formula, space group, case, method, bulk modulus [GPa]
Ni1 Pt2, Cmcm, same cell size and shape as Ir2Ni, MACE-MPA-0 (machine-learned potential), 318